First-principles data

r2SCAN molecular dynamics predicts that the recoil ejection of AlCl from the surface of Cl/Al(111) at a coverage of 14.5 atoms/nm² (kick along the outward normal to the group fragment of 1 Al and 1 Cl as a whole with ligands that it shared with its neighbours, which has 8 Al-Al and 1 Cl-Al bonds to the surface and whose Al lies 5.68 Å below the highest atom, 0.83 nm² cell at 0 K, one trajectory after a recoil of 11.31 eV, the departing fragment being the kicked atoms with any ligands that hung on them, less any that have broken away) has a peak retarding force on the leaving fragment of 6.26 eV/Å and a Δz of the departing fragment at the maximum restoring force of 1.78 angstrom.